Calculated properties

According to DFT-PBEsol, a (100)-oriented matlockite-type BaFCl surface (space group P4/nmm) (8.7 Å thick) has an ionization potential of 6.36 eV.
According to r2SCAN+SOC, hexagonal Mo2TaCN2 (space group P-6m2) has a density of states within about 0.4 eV of the Fermi level of 0.296 states/eV per atom.
According to DFT (r2SCAN), a (11-20)-oriented rhombohedral Cu2AgSr surface (space group R3m) (6.4 Å thick) has a work function of 3.51 eV.
According to r2SCAN-L, the point defect Ta_Ti (site 2 of 2) in monoclinic GaTi8C4 (space group C2/m) (site fraction 1/16) has a density of states within about 0.4 eV of the Fermi level of 0.579 states/eV per atom.
According to DFT-PBEsol, the neutral point defect V_Sc in hexagonal Sn3CoIr2Sc3 (space group P-62m) (supercell of 27 atoms) has a density of states within about 0.4 eV of the Fermi level of 0.620 states/eV per atom, a net spin moment of the cell of 0.000 μB and a largest spin moment on one atom of 0.000 μB.
At the DFT (LDA) level, tetragonal Ga4ZnBa2Si3 (space group P-4m2) shows a density of states within about 0.4 eV of the Fermi level of 0.298 states/eV per atom.
At the hybrid DFT (HSE06) level, a (11-20)-oriented rhombohedral Ge6SiC surface (space group R3m) (5.7 Å thick) shows a density of states within about 0.2 eV of the Fermi level of 0.227 states/eV per atom.
According to vdW-DF-cx, the point defect Pd_Cu in cubic CuRhIrSi (space group F-43m) (site fraction 1/8) has a density of states within about 0.4 eV of the Fermi level of 0.519 states/eV per atom.